Al substituting for Cu at the Σ5 (310)[001] symmetric tilt grain boundary in θ-CuAl2, one antisite atom per 0.91 nm² by r2SCAN (remark: not checked against measurements) → Rice-Wang change in reversible work of separation per antisite atom (negative if embrittling), antisite atom at its energetically preferred site on either cleaved surface -1.00 eV, change in the work of separation per unit area for an antisite atom at its lowest-energy site on either of the two fracture surfaces -0.18 J/m², free-surface segregation energy of an antisite atom from a substitutional site in bulk CuAl2 to its most stable site on either fracture surface (negative if bound) -1.03 eV
Ni substitution for Si at the Σ11 (113)[1-10] symmetric tilt GB in fluorite NiSi2, one antisite atom per 0.72 nm² by PBEsol (remark: not checked against measurements) → Rice-Wang change in reversible work of separation per antisite atom (negative if embrittling), antisite atom at its energetically preferred site on either cleaved surface 0.49 eV
Si substituting for Ti at the metastable form of the coincidence interface of C54 TiSi2(001) with N-terminated TiN(111), one antisite defect in every 1.38 nm², 7:19 surface cells coincident, 4.2° twist, TiN lattice strained by -3.1% and -3.6%, axes ordered from a (shortest) to c (longest) by PBEsol (remark: the same calculation in r2SCAN missed its lab check; an idealized interface, with no sites tried inside the TiN; the clean interface may be only metastable; the fracture surfaces are metastable; the conductor would break within itself first) → Rice–Wang ΔW_sep per antisite atom, antisite on the TiSi2 fracture surface (negative = embrittling) -1.83 eV